First-principles data

With HSE06, we obtain for a neutral Pt vacancy in MgPt2Si2 (C2/m) (30-atom cell, from the pure elements) (remark: doubtful: it includes the strain energy of another functional's geometry) a formation energy of 2.88 eV.